First-principles data

| crystal | system | theory | E_vac − E_CBM [eV] |
|---|---|---|---|
| gallium phosphide | two-dimensional (2D) nanosheet | PBEsol | 4.21 |